HSE06 on r²SCAN geometries run on amorphous In-Ga-Zn oxide (In:Ga:Zn = 5:1:3), H atom (of a hydroxyl; nearest O at 1.102 and 1.32 Å; its O has Ga at 1.91 Å (which has 5 O), Zn at 2.00 Å (4 O), Zn at 2.10 Å (5 O)) at interstitial H (charge -1; as a hydroxyl; nearest metals Ga at 2.3 Å, Zn at 2.4 Å, In at 2.7 Å, Zn at 2.8 Å and In at 2.9 Å) (remark: such values missed their lab check, which had only other elements; a learned potential made the glass; it may ionize in a larger cell; metals trap two of the electrons, and in HSE06 such forms are almost never as stable as charge +1; includes a lasting rearrangement of the glass) finished: ²H NMR quadrupolar coupling parameter C_Q = 0.056 MHz, EFG tensor asymmetry = 0.20
LAK on r²SCAN geometries run on Ga-Zn-O in the amorphous phase (Ga:Zn at. ratio 2:1), H atom (neighbours Ga at 1.69 Å (which has 4 O), Zn at 2.02 Å (3 O), Ga at 2.10 Å (4 O); nearest O at 2.43 and 2.45 Å) at an O vacancy with one H 2.0 Å away (charge -1; as H on metal; the missing O was bonded to 2 Ga and 2 Zn; the metals nearest to the vacant site are Ga at 1.5 Å, Zn at 1.6 Å, Ga at 2.0 Å, Zn at 2.7 Å and Zn at 2.8 Å) (remark: such values missed their lab check, which had only other elements; a learned potential made the glass; metals trap two of the electrons) finished: ²H NMR quadrupolar coupling parameter C_Q = 0.040 MHz, EFG tensor asymmetry = 0.36
LAK on r²SCAN geometries run on underdense amorphous InGaZnO4 of density 5.24 g/cm³, H atom (of a hydroxyl; nearest O at 0.969 and 2.25 Å; its O has Ga at 1.88 Å (which has 4 O), In at 2.18 Å (6 O)) at interstitial H (charge +1; as a hydroxyl; nearest metals Ga at 2.4 Å, In at 2.6 Å, Zn at 2.7 Å, Ga at 2.9 Å and Zn at 3.4 Å) (remark: such values missed their lab check, which had only other elements; a learned potential made the glass) finished: ²H NMR quadrupolar coupling parameter C_Q = 0.288 MHz, EFG tensor asymmetry = 0.06
LAK on r²SCAN geometries run on amorphous 1:4:1 indium-gallium-zinc oxide, H atom (of a hydroxyl; nearest O at 0.965 and 2.16 Å; its O has In at 2.08 Å (which has 5 O), Ga at 2.13 Å (5 O), In at 2.36 Å (6 O)) at interstitial H (charge -1; as a hydroxyl; nearest metals Ga at 2.5 Å, Ga at 2.7 Å, In at 2.7 Å, In at 2.7 Å and Zn at 2.8 Å) (remark: such values missed their lab check, which had only other elements; a learned potential made the glass; metals trap two of the electrons, and in HSE06 such forms are almost never as stable as charge +1; includes a lasting rearrangement of the glass) finished: ²H NMR quadrupolar coupling parameter C_Q = 0.297 MHz, EFG tensor asymmetry = 0.03